Li7AlTa2O10 (space group P-1)
functional: r2SCAN
density: 5.50 g/cm³
energy above competing phases: 16 meV/atom
cohesive energy: 5.69 eV/atom

tetragonal PbTiO3 (space group P4mm)
functional: r2SCAN
net magnetic moment: 0.00 μB/atom

mercuric chromate (HgCrO4) (space group Cmcm), (010) surface, without spin polarization
functional: r2SCAN+rVV10
surface energy: 0.49 J/m2

Ba2ScInO5 (space group Ima2)
functional: LDA
calculated band gap: 1.74 eV